crystal, space group, system, functional, remark, result
V_O + N near the interface of o-Hf₀.₅Zr₀.₅O₂(100) on amorphous Al₂O₃, -, "in the amorphous Al₂O₃, 0.0 Å away from interface 1", HSE06 hybrid DFT, one site in one model; a metastable level; includes a wider rearrangement of the stack; this method missed its lab check, transition level above valence band of orthorhombic Hf0.5Zr0.5O2 (+4/+3) 1.64 eV
an O vacancy holding one H in amorphous In-Al oxide (In:Al = 2:1), -, "charge +1, with H bonded to In at 1.78 Å, and 2.61 Å from the nearest O", r2SCAN meta-GGA, a learned potential made the glass; this method's wavenumbers just missed their lab check, highest harmonic wavenumber of H 1508 cm-1; Bader charge of H -0.43 e
Ar at the coincidence interface of Cu(111) with N-terminated TiN(111), -, "most stable site, one solute atom per 0.66 nm², matched at 4:3 surface cells, rotated by 30°, TiN strained by -2.4% and -2.4%", r2SCAN meta-GGA, "an idealized interface, with no sites tried inside the TiN", shortest Ar-Cu distance from the solute 2.48 Å; shortest Ar-N distance from the solute 2.57 Å; shortest Ar-Ti distance from the solute 3.24 Å; Bader charge of the Ar solute -0.11 e; Voronoi volume of the Ar solute 12.8 Å³
amorphous oxide of In and Zn in the atomic ratio 2:1, -, "In atom (bonded to 5 O; 2.38 Å from the defect) at an O vacancy (charge +2; the missing O was bonded to 4 In and 1 Zn; nearest metals In at 2.3 Å, In at 2.3 Å, Zn at 2.4 Å, In at 2.4 Å and In at 2.5 Å)", r2SCAN meta-GGA, "such values missed their lab check, which had only other elements; a learned potential made the glass", quadrupole coupling C_Q of ¹¹⁵In 207 MHz; field-gradient asymmetry η 0.50
"Ti/2H-MoS₂ (adatom on a free-standing monolayer, εxx = εyy = +2%)", -, -, rev-vdW-DF2, -, most stable charge with Fermi level in mid gap 0.00 e
MgO, Fm-3m, "Al on Mg's site next to a vacancy of Mg, charge +1, spin 1, about C2v symmetry, nucleus: Mg with 6 O at 2.01 to 2.23 Å, 2.23 Å from the atom with the most spin, mean of 2 alike", PBEsol on HSE06 geometries, -, quadrupole coupling eQVzz/h of ²⁵Mg 2.86 MHz; net spin on the atom (in its Voronoi cell) 0.006 electrons
amorphous In-Ga-Zn oxide (In:Ga:Zn = 1:2:1), -, "Ga atom (bonded to 4 O; 3.18 Å from the defect) at an O vacancy (charge 0; the missing O was bonded to 2 Ga and 2 Zn; nearest metals Ga at 1.3 Å, Zn at 1.8 Å, Zn at 2.0 Å, Ga at 2.4 Å and Ga at 3.2 Å)", HSE06 on r²SCAN geometries, such values missed their lab check; a learned potential made the glass; includes a lasting rearrangement of the glass, quadrupole coupling C_Q of ⁷¹Ga 11.7 MHz
"Langmuir–Hinshelwood step RuF₅* + H* → RuF₄* + HF* on H-precovered (14.9 H per nm²), Al-terminated RuAl(100)", -, supercell area of 1.07 nm², harmonic transition-state theory on rev-vdW-DF2, "this method missed its lab check on clean surfaces' barriers; the layer rearranges into a higher form than its reference, and a lower one may exist; only an estimate, as no saddle converged; may be too fast, as any rise to the separated fragments isn't counted", "log10 of the forward rate constant in s⁻¹ (200 °C, per site at unit coverages) -15.8; log10 of the forward rate constant in s⁻¹ (300 °C, per site at unit coverages) -10.7; log10 of the forward rate constant in s⁻¹ (400 °C, per site at unit coverages) -7.1"
monoclinic ZrO₂, -, "C_O–Ge_Zr complex, energetically preferred configuration in each charge state", HSE06 hybrid DFT, not checked against measurements, "relaxation volume (charge -2, Fermi level at the valence band top) 6.0 Å³; relaxation volume (charge -2, Fermi level at the conduction band bottom) 7.1 Å³; slope of the formation energy with tensile biaxial strain in the (001) plane (charge -2, Fermi level at the valence band top) -124 meV/%; slope of the formation energy with tensile strain under uniaxial stress along [100] (charge -2, Fermi level at the valence band top) -154 meV/%"
a shorted capacitor of polar (Pca21) HfO2 (001) between N-ended HfN(111) electrodes, -, "8 cation planes thick, rock-salt HfN strained to fit the film, abrupt single-domain model, polarization counted from cubic fluorite, planes counted from the interface that the polarization points away from", r²SCAN+rVV10, not checked against measurements; the electrode is strained by up to 5.8%; an electrode reconstructed, mean cation Bader charge in cation plane 7 2.64 e; mean cation Bader charge in cation plane 8 2.53 e
bare GaAs(110) slab, -, "etch step *AsH2 + *AsH → *As + AsH3(g) (AsH3 forming from AsH2 and a neighbouring AsH; once the site has reacted with 3 HBr), cell area 1.35 nm²", HSE06-D3(BJ)//r²SCAN+rVV10, not checked against measurements; the initial surface may have a lower form, activation barrier 0.56 eV
gas-phase dissociative electron attachment e⁻ + Cu(acac)(C2Me2) → Cu(C2Me2) + acac⁻, -, "C2Me2: 2-butyne, acac: acetylacetonato", B2GP-PLYP-D3(BJ)//ωB97X-D3(BJ), not checked against measurements, thermochemical threshold energy at 0 K 2.03 eV
amorphous GeS2, -, "one NH3 molecule, at one cell's bottleneck, in a ring of 11 Ge and 11 S atoms, centred 2.4 Å from the nearest atom of the undisturbed glass, closest contact H to S 2.24 Å, at the transition state", r²SCAN+rVV10, a learned potential made the glass; the barrier is only a lower bound for its path; a lower path may be missing, harmonic wavenumber of the guest with the glass held still (7th highest mode) 310 cm-1; harmonic wavenumber of the guest with the glass held still (8th highest mode) 270 cm-1; harmonic wavenumber of the guest with the glass held still (9th highest mode) 210 cm-1; harmonic wavenumber of the guest with the glass held still (10th highest mode) 120 cm-1; harmonic wavenumber of the guest with the glass held still (11th highest mode) 90 cm-1
monoclinic (P21/c) ZrO₂ with S on 1.56% of the anion sites, -, "no external stress, supercell composition Zr₃₂O₆₃S", GGA-PBEsol, not checked against measurements, mean optical permittivity 5.46
baddeleyite-type HfO₂, -, "F_O–In_Hf complex, energetically preferred configuration in each charge state", HSE06 hybrid DFT, not checked against measurements, transition level above valence band (+1/0) 0.35 eV; pressure coefficient of the transition level's height above the valence band (+1/0) -4 meV/GPa; pressure coefficient of the transition level's depth below the conduction band (+1/0) 4 meV/GPa
amorphous oxide of Ga and Zn in the atomic ratio 2:1, -, "Zn atom (bonded to 4 O; 3.69 Å from the defect) at an O vacancy (charge +2; the missing O was bonded to 2 Ga and 2 Zn; nearest metals Ga at 2.1 Å, Zn at 2.2 Å, Ga at 2.4 Å, Ga at 3.5 Å and Zn at 3.5 Å)", HSE06 on r²SCAN geometries, such values missed their lab check; a learned potential made the glass; includes a lasting rearrangement of the glass, quadrupole coupling C_Q of ⁶⁷Zn 14.9 MHz
diamond cubic Si, Fd-3m, "C on Si's site next to interstitial F, net spin 0 μB at charge +1 and 1 μB at charge 0", DD-r²SCAN, one charge is never the lowest (negative U), transition level above valence band (+1/0) 0.94 eV; transition level below conduction band (+1/0) 0.21 eV
interstitial H in non-crystalline Ga-Sn oxide of metal ratio Ga:Sn = 1:1, -, averaged over sites, DD-PBE0, "a learned potential made the glass; leaves out levels buried in the valence band, so may be too shallow", filled Kohn-Sham level of H relative to the conduction band minimum (charge -1) -2.93 eV
complex of one nitrogen vacancy and 2 hydrogen atoms near the interface of Si₂N₂O on Si(001), -, "Si side of interface 1, d = 0.2 Å", HSE06 hybrid DFT, one site in one model; the passivant doesn't stay bonded at the defect, net spin moment (charge state +1) 0.00 μB
"aqueous conversion of [VO(C2H4NO2)(H2O)3]⁺ (distorted octahedral, doublet, ligand bound by 1 amine N and 1 carboxyl O) to [VO(C2H4NO2)(H2O)2]⁺ (square pyramidal, doublet, ligand bound by 1 amine N and 1 carboxyl O)", -, "balanced by liquid water; ligand, in any protonation state: glycinate", r²SCAN-D4/SMD//B3LYP-D4 with no outer waters, not checked against measurements, standard Gibbs energy change at 25 °C 10.6 kJ/mol
the aqueous cleavage of the Si-O bond of SiF3-OSi(OH)3 (a cluster model of SiO2) by OH⁻, -, "6 further explicit waters, etchant at 1 mol/L, associative path", ωB97M-V/C-PCM//B3LYP-D4, this method missed its lab check; the change with temperature is unreliable, "log10 of the Eyring rate per bond in s⁻¹ (80 °C, 1 mol/L of etchant) 3.2"
α-Co, -, "In_Co–V_Co complex, in the lowest-energy configuration along its migration path", GGA-PBEsol, a rival form or path lies close; the same calculation in RPBE missed its lab check, lowest principal value of the elastic dipole (positive if it expands the crystal) 3.7 eV; middle principal value of the elastic dipole (positive if it expands the crystal) 6.4 eV; highest principal value of the elastic dipole (positive if it expands the crystal) 10.3 eV
amorphous oxide of Ga and Zn in the atomic ratio 5:1, -, "O atom (bonded to 2 Ga and 1 Zn at 1.84 to 2.01 Å), non-defective cell, melt-quench realization 5", r2SCAN meta-GGA, such values missed their lab check; a learned potential made the glass, quadrupole coupling C_Q of ¹⁷O 5.57 MHz; field-gradient asymmetry η 0.38
Ir(111)-(2×2) with 0.25 ML of O in fcc sites, -, "surface Ir atom (bonded to 9 Ir, and to N of the adsorbate; 1.1 Å below the adsorbate-free surface's top heavy atom) beside intact adsorbed HNEtMe, adsorbed at an areal density of 0.98/nm²", PBEsol ΔSCF on r²SCAN+rVV10 geometries, "its lab check passed, but had no case like this", "core-level Ir 4f7/2 binding energy (from the Fermi level, calibrated to one measured line) 60.49 eV; core-level Ir 4f7/2 binding-energy shift (relative to the substrate's own line) -0.31 eV"